{"compound": "face-centered cubic Ar", "method": "rVV10", "volume [Å³ per atom]": 34.1}